First-principles data

crystal & symmetry & case & method & remark & result \\
\hline
α-cristobalite SiO2(101) surface with 4.9 single silanol groups per nm² & - & band of the Si-O stretch of OH bonded to Si (mixed with the bend of OH bonded to Si; motion of the slab's own bonds; the lower in wavenumber of 2 such; one mode per cell) at the reacting site before the step O-MoOCl3* + H → O-MoOCl2* + HCl (earlier: MoOCl4 binds at O-H and loses Cl as HCl), cell area 1.6 nm² & r2SCAN+rVV10 & not checked against measurements; less sure, as it couples to atoms that were held & infrared band strength per cell for out-of-plane polarisation 8.9 km/mol \\
PbZrO3 & Pbam & Ce on Zr's site & r2SCAN & this charge state isn't settled & Ce–O nearest-neighbour bond length for charge +1 2.18 Å; off-center distance of the Ce dopant, charge state +1 0.03 Å; Ce–O nearest-neighbour bond length for charge 0 2.18 Å; off-center distance of the Ce dopant, charge state 0 0.02 Å; Ce–O nearest-neighbour bond length for charge -1 2.25 Å; off-center distance of the Ce dopant, charge state -1 0.06 Å \\
Ta2AlC & P6_3/mmc, no. 194 & one F atom captured by the Ta monovacancy & PBEsol on rescaled r2SCAN geometries & not checked against measurements & log₁₀(N_vac/N_host) for a trapped F fraction of 0.5 at T = 100 °C -12.2; log₁₀(N_vac/N_host) for a trapped F fraction of 0.5 at T = 400 °C -7.0; log₁₀(N_vac/N_host) for a trapped F fraction of 0.5 at T = 800 °C -4.5 \\
single substitutional Zr impurity in the surface plane of Ru(10-11) & - & - & rev-vdW-DF2 & - & z(Zr) − z(top atoms of clean surface) 0.40 Å; deviation of the zirconium atom from the regular lattice position 0.44 Å; distance from the zirconium atom to its nearest ruthenium neighbor 2.65 Å; partial charge on Zr from Bader analysis 1.33 e; largest atomic displacement in the host lattice 0.08 Å \\
monoclinic HfO2 & P21/c & F on O's site next to Si on Hf's site, charge 0, spin 1/2, on the O site with 3 Hf at a mean 2.08 Å, about C1 symmetry, nucleus: O with 1 Si at 1.72 Å and 3 Hf at 2.19 to 2.37 Å, 1.72 Å from the atom with the most spin & r2SCAN on HSE06 geometries & in a test radical the isotropic part was over 25% off the all-electron value & ¹⁷O isotropic hyperfine coupling constant -44.8 MHz; anisotropic part b of the ¹⁷O hyperfine interaction (A∥ = a_iso + 2b) -6.06 MHz \\
atomic O adsorbed on Mo(110) precovered with 6.2 I per nm² & - & 1.12 nm² cell & rev-vdW-DF2 & - & d_min(O–Mo), adsorbate O to surface Mo 2.03 Å \\
glassy InGaZnO4 & - & O atom (neighbours Ga at 1.87 Å (which has 5 O), In at 1.99 Å (5 O), In at 2.17 Å (6 O); 2.56 Å from the defect) at an O vacancy (charge +2; the missing O was bonded to 2 In and 2 Ga; nearest metals In at 2.2 Å, Ga at 2.3 Å, Ga at 2.4 Å, In at 2.7 Å and Ga at 3.3 Å), spectrum broadened by 1 eV, photon energies calibrated using the experimental ZnO peak & r2SCAN with a full core hole & not checked against measurements; a learned potential made the glass & O K-edge XANES peak height (absolute cross section, peak 1 of 3) 0.65 Mb; O K-edge absorption cross section at the 2nd of 3 peaks 1.00 Mb; O K-edge XAS peak height (absolute cross section, 3rd of 3 peaks) 0.72 Mb \\
wurtzite ZnO & P63mc & Cu on Zn's site next to Si on Zn's site, in its lowest form at each charge & HSEsol & not checked against measurements & algebraically smallest eigenvalue of P_ij, the elastic dipole tensor, in the +2 charge state with E_F at the valence-band edge (positive if the crystal expands) -2.2 eV; median eigenvalue of P_ij for q = +2 and E_F = E_v (positive = lattice expansion) 2.4 eV; largest principal value of the elastic dipole tensor in charge state +2 with the Fermi level at the VBM (positive for lattice expansion) 3.9 eV \\
non-crystalline In–Ga–Zn oxide with [In]:[Ga]:[Zn] = 2:3:1 & - & O atom (bonded to 1 In and 2 Ga; 3.34 Å from the defect) at an O vacancy holding one H (charge -1; as H on metal; the missing O was bonded to 2 In and 2 Ga; nearest metals In at 1.6 Å, In at 2.1 Å, Ga at 2.2 Å, Ga at 2.3 Å and Zn at 3.4 Å) & r2SCAN & such values missed their lab check; a learned potential made the glass; metals trap two of the electrons, and in HSE06 such forms are almost never as stable as charge +1 & C_Q(¹⁷O) 3.62 MHz; η_Q 0.41 \\
the reaction AlH(N(CH3)2)* → AlH* + N(CH3)2* on Al-terminated D023-ZrAl3(110) & - & - & RPBE//rev-vdW-DF2 & - & activation barrier relative to the adsorbed reactant 0.68 eV \\
gaseous GeMe3(dmp) & - & name: (3-dimethylaminopropyl)trimethylgermane & G0W0@ωB97X-D3(BJ)//ωB97X-D3(BJ) & - & binding energy of occupied level 13, counted from the highest, with levels of like energy grouped 16.3 eV; binding energy of occupied level 14, counted from the highest, with levels of like energy grouped 18.7 eV \\
aqueous [PtCl(OH)3]²⁻ & - & square planar, singlet & ωB97M-V/SMD//B3LYP-D4 with no outer waters & - & HOMO energy -7.667 eV; lowest unoccupied molecular orbital (LUMO) energy (state may be diffuse) 1.001 eV; continuum-model energy of solvation -882.3 kJ mol⁻¹; total dipole moment (COM origin) 1.92 D \\
gas-phase reaction Hf(CH3)2Cp2 + Si(OH)3(Si(OH)3) → Hf(Si(OH)3)(CH3)2Cp + Si(OH)3(cyclo[CHCHCHCHCH]) & - & second reactant: a molecular model of an oxygen vacancy, which is an Si-Si bond; surface modeled: silica & PBE0-D3(BJ)//ωB97X-D3(BJ) & not checked against measurements; the new group bends back onto the metal, which a surface may not allow & molar reaction enthalpy Δ_rH at T = 298 K 158.3 kJ mol⁻¹ \\
fully H-terminated Si(110) surface dosed with a further 3.2 H atoms per nm² & - & recoil ejection of H from the surface, one trajectory with 4.327 eV imparted along the outward normal to the topmost atom, H, held to the surface by 1 H-Si bond, 1.25 nm² surface cell at 0 K & r2SCAN molecular dynamics & - & potential energy change at 1.93 fs 0.80 eV; potential energy change at 4.21 fs 2.12 eV; potential energy change at 7.22 fs 3.09 eV; potential energy change at 11.19 fs 3.51 eV; potential energy change at 17.86 fs 3.76 eV \\
(1-102) face of alpha-phase Al2O3, hydroxylated to 4.1 terminally bound and 4.1 bridge-bonded OH per nm² & - & C atom (bonded to H and 2 C; 2.4 Å above the adsorbate-free surface's top heavy atom; one of 2 alike) of intact adsorbed pyridine, θ = 0.82 nm⁻² & r2SCAN ΔSCF on r2SCAN+rVV10 geometries & not checked against measurements & core-level C 1s binding-energy shift (relative to C bonded to H and 2 C in gaseous pyridine, the lower in binding energy of 2 such) -0.60 eV; initial-state part of the C 1s shift (relative to C bonded to H and 2 C in gaseous pyridine, the lower in binding energy of 2 such) 0.38 eV; final-state (screening) part of the C 1s shift (relative to C bonded to H and 2 C in gaseous pyridine, the lower in binding energy of 2 such) -0.98 eV \\
outward diffusion of N at the stepped Rh(211) surface & - & 1.4 N atoms/nm², from its most stable site 2.15 to 4.3 Å deep to that up to 2.15 Å deep & r2SCAN+rVV10 on rescaled rev-vdW-DF2 geometries & the same calculation in rev-vdW-DF2 missed its lab check; the slab may have a lower magnetic state & overall classical barrier height (ZPE excluded) 1.20 eV \\